Calculated properties

Within r2SCAN shifted to the HSE06 gap, Na2Sr3CeO6 in C2/m is found to have a static index of refraction (electronic only) of 1.84, an ε_∞ of 3.40, a real refractive index (589 nm) of 1.88, a birefringence in the long-wavelength limit of 0.037, a birefringence at 589 nm of 0.043 and an Abbe number V_d of 29. C9H6N2OS2 in P-1 was studied in r2SCAN+rVV10, where its average partial charge on carbon by Bader partitioning equals 0.27 e, its average partial charge on hydrogen by Bader partitioning equals 0.16 e, its average partial charge on oxygen by Bader partitioning equals -1.21 e, its average partial charge on nitrogen by Bader partitioning equals -1.30 e and its average partial charge on sulfur by Bader partitioning equals 0.23 e. TaNbIrPd in Pmmm was studied in DFT (r2SCAN), where its volume per atom equals 15.9 Å³ per atom. Within DFT (r2SCAN), LiTe2F9 in P-1 is found to have an average partial charge on lithium by Bader partitioning of 0.93 e, an average partial charge on tellurium by Bader partitioning of 2.80 e and an average partial charge on fluorine by Bader partitioning of -0.72 e. Within DFT (r2SCAN), Y2AgAu in P4/mmm is found to have a CIELAB lightness of 70, a color coordinate a* of 4, a b* coordinate in CIELAB colour space of 16 and a chroma C* of 17. Within DFT (r2SCAN), OsSi2 in C2/m is found to have an interband absorption onset energy of 0.61 eV, a solar absorptance α_s (opaque) of 60 %, a visible transmittance T_vis at a film thickness of 10 nm of 37 %, a hyperbolic window width of 0.00 eV and an average interband ε₂ between 800 and 2500 nm of 2.4. Mg2NiRhGe2 in Ibam was studied in DFT (r2SCAN), where its average partial charge on magnesium by Bader partitioning equals 1.59 e, its average partial charge on nickel by Bader partitioning equals -0.40 e, its average partial charge on rhodium by Bader partitioning equals -0.98 e and its average partial charge on germanium by Bader partitioning equals -0.90 e. Within r2SCAN+U, CrAmTeO6 in P-31c is found to have a largest sphere-integrated spin magnetisation of 5.49 Bohr magnetons and a ΔE (lowest non-altermagnetic order minus lowest altermagnetic order) of -85 meV per magnetic atom.